Calculated properties

[GGA-PBE] In2GaAs3 [I-4m2], on the lattice of In2GaP3: second-order elastic constant C33 = 114.5 GPa, second-order elastic constant C44 = 38.14 GPa, isotropic Poisson ratio (VRH) = 0.352, polycrystalline P-wave velocity = 4.628 km s⁻¹, polycrystalline transverse sound velocity = 2.214 km s⁻¹, elastic-constant Debye temperature T_D = 255.2 K
[SevenNet-0 (machine-learned potential)] Li2CS3 [C2/m]: lowest q = 0 optical phonon frequency ν_opt (minus sign if imaginary) = -86.10 cm-1
[GGA-PBE] AgHgAsS3 [Cc], +1% biaxial strain in the (001) plane: average electron effective mass = 0.52 m₀
[LDA] MnCoAs4 [P2/m], +2% biaxial strain in the (001) plane: net magnetization = 0.1 μB/atom
[GGA-PBE] Li8SiGeO8 [Amm2]: lattice constant a = 6.023 Å, unit cell dimension b = 7.736 Å, c = 7.372 Å, mass density = 2.748 g/cc, average nearest-neighbor distance = 1.823 Å, minimum first-shell distance around Ge = 1.780 Å
[PET-OMat-S (machine-learned potential)] In2Bi [Fd-3m]: E_f = 0.1 eV per atom
[GGA-PBE] HfTiO4 [P21/m], at 1.5 GPa (remark: doubtful): average electron effective mass = 2.58 m₀
[GGA-PBEsol] ordered Sc0.5Ga0.5N [Imma]: mass density = 5.721 g/cc, average nearest-neighbor distance = 2.146 Å, lattice constant a = 6.209 Å, unit cell dimension b = 8.676 Å, c = 6.150 Å